Simulation summary

Task: estimate the r²SCAN+rVV10 result for monoclinic C14H16N2NiO6 [P2_1/c, #14].
Answer: other spins edge below the valence band top 0.50 eV and other spins edge above the conduction band bottom 0.01 eV

Q: What does r2SCAN give for hexagonal Am(CO3)F [P-62m, #189]?
A: The other spins edge below the valence band top is 0.12 eV and the other spins edge above the conduction band bottom is 0.00 eV.

Task: estimate the r²SCAN+U result for monoclinic Ag2CrF7 [C2/c, #15].
Answer: other spins edge below the valence band top 0.39 eV and other spins edge above the conduction band bottom 2.64 eV

Task: estimate the r2SCAN result for NaYbAs2O7 [C2].
Answer: other spins edge below the valence band top 0.56 eV and other spins edge above the conduction band bottom 2.85 eV

Q: What does r²SCAN+U give for CePuO5 [C2/c]?
A: The other spins edge below the valence band top is 0.65 eV and the other spins edge above the conduction band bottom is 0.33 eV.

Task: estimate the r²SCAN+U result for orthorhombic V2O(PO4)2 [Pnma, #62].
Answer: other spins edge below the valence band top 1.16 eV and other spins edge above the conduction band bottom 0.88 eV

Task: estimate the r²SCAN+U result for rhombohedral FeTa3(PO4)6 [R3, #146].
Answer: other spins edge below the valence band top 0.02 eV and other spins edge above the conduction band bottom 0.86 eV

Q: What does r²SCAN+U give for monoclinic Na2LiNpCl8 [P2/m, #10]?
A: The other spins edge below the valence band top is 0.04 eV and the other spins edge above the conduction band bottom is 1.09 eV.

Task: estimate the r²SCAN+U result for monoclinic YMn2PaO8 [C2, #5].
Answer: other spins edge below the valence band top 0.25 eV and other spins edge above the conduction band bottom 1.18 eV

Q: What does r2SCAN give for trigonal SrScOsO6 [P312, #149]?
A: The other spins edge below the valence band top is 1.58 eV and the other spins edge above the conduction band bottom is 0.25 eV.

Task: estimate the r²SCAN+rVV10 result for Tl2Pa3Se8 [C2/m].
Answer: other spins edge below the valence band top 1.14 eV and other spins edge above the conduction band bottom 0.26 eV

Task: estimate the r2SCAN result for pseudo-hollandite TlCr5Se8.
Answer: other spins edge below the valence band top 0.31 eV and other spins edge above the conduction band bottom 0.62 eV

Task: estimate the r²SCAN+rVV10 result for Cs4VTe4 [P42/nmc].
Answer: other spins edge below the valence band top 0.66 eV and other spins edge above the conduction band bottom 0.97 eV

Task: estimate the r²SCAN+U result for Mn3In2Sb3O14 [C2/m].
Answer: other spins edge below the valence band top 0.45 eV and other spins edge above the conduction band bottom 0.01 eV

Q: What does r²SCAN+rVV10 give for triclinic C20H34N2NiO4P2S4 [P-1, #2]?
A: The other spins edge below the valence band top is 0.66 eV and the other spins edge above the conduction band bottom is 0.52 eV.

Task: estimate the r2SCAN result for orthorhombic Ba4GdSbO8 [Cmmm, #65].
Answer: other spins edge below the valence band top 0.30 eV and other spins edge above the conduction band bottom 0.00 eV

Q: What does r²SCAN+U give for triclinic Nb3V(PO4)6 [P1, #1]?
A: The other spins edge below the valence band top is 1.93 eV and the other spins edge above the conduction band bottom is 0.03 eV.

Task: estimate the r²SCAN+U result for CuSc2(P2O7)2 [P21/c].
Answer: other spins edge below the valence band top 0.10 eV and other spins edge above the conduction band bottom 2.96 eV

Task: estimate the r²SCAN+U result for Li4Nb3V3Sb2O16 [Cm].
Answer: other spins edge below the valence band top 0.01 eV and other spins edge above the conduction band bottom 0.05 eV

Q: What does r²SCAN+U+rVV10 give for monoclinic K2Tl2CrCl6 [C2/m, #12]?
A: The other spins edge below the valence band top is 1.64 eV and the other spins edge above the conduction band bottom is 0.89 eV.

Q: What does r²SCAN+U give for rhombohedral Cs3Y3PuO8 [R-3m, #166]?
A: The other spins edge below the valence band top is 1.13 eV and the other spins edge above the conduction band bottom is 0.25 eV.

Q: What does r2SCAN give for monoclinic Ce2O(CN2)2 [C2/c, #15]?
A: The other spins edge below the valence band top is 2.31 eV and the other spins edge above the conduction band bottom is 0.55 eV.

Task: estimate the r²SCAN+U result for Na2CeUCl8 [P2/m].
Answer: other spins edge below the valence band top 2.91 eV and other spins edge above the conduction band bottom 0.86 eV

Q: What does r²SCAN+U give for PuTi2O6 [C2/m]?
A: The other spins edge below the valence band top is 1.12 eV and the other spins edge above the conduction band bottom is 0.88 eV.

Task: estimate the r²SCAN+U result for orthorhombic Dy3FeO6 [Cmc2_1, #36].
Answer: other spins edge below the valence band top 0.20 eV and other spins edge above the conduction band bottom 1.42 eV

Task: estimate the r²SCAN+U result for SrCr2PaO8 [I-4m2].
Answer: other spins edge below the valence band top 0.12 eV and other spins edge above the conduction band bottom 0.75 eV

Q: What does r²SCAN+U give for trigonal Ba2FeNbO6 [P-3m1, #164]?
A: The other spins edge below the valence band top is 0.07 eV and the other spins edge above the conduction band bottom is 0.26 eV.

Q: What does r²SCAN+rVV10 give for PaPuCl5 [P21/m]?
A: The other spins edge below the valence band top is 3.84 eV and the other spins edge above the conduction band bottom is 0.20 eV.

Task: estimate the r²SCAN+U result for orthorhombic BaPuO4 [Pbcm, #57].
Answer: other spins edge below the valence band top 0.73 eV and other spins edge above the conduction band bottom 0.83 eV

Task: estimate the r²SCAN+U result for tetragonal Ca8ZnCo3Si8O28 [P-4, #81].
Answer: other spins edge below the valence band top 0.04 eV and other spins edge above the conduction band bottom 0.02 eV

Q: What does r2SCAN give for CaMgAmNbO6 [Pc]?
A: The other spins edge below the valence band top is 2.17 eV and the other spins edge above the conduction band bottom is 1.58 eV.

Task: estimate the r2SCAN result for huntite-type GdGa3(BO3)4.
Answer: other spins edge below the valence band top 0.00 eV and other spins edge above the conduction band bottom 1.18 eV